{"formula": "Ba2Mg(OH)6", "sg": "No. 14", "xc": "r²SCAN", "formation energy relative to the convex hull [meV per atom]": 0.0, "crystal binding energy relative to isolated atoms [eV atom⁻¹]": 4.38, "D_calc [g/cm³]": 4.26}
{"formula": "SrOs4Sb12", "sg": "Im-3", "xc": "r²SCAN", "elastic constant C11 [GPa]": 204, "elastic constant C12 [GPa]": 57.6, "elastic constant C44 [GPa]": 41.6}
{"formula": "Ca2AgSn8", "sg": "P4/mmm", "xc": "r²SCAN", "calcium 3d density of states at the Fermi energy per eV per calcium atom": 0.31, "silver 4d density of states at the Fermi energy per eV per silver atom": 0.092, "tin 5s density of states at the Fermi energy per eV per tin atom": 0.096, "tin 5p density of states at the Fermi energy per eV per tin atom": 0.41}
{"formula": "FeCo4Ge", "sg": "No. 12", "xc": "r²SCAN", "B_0 [GPa]": 183}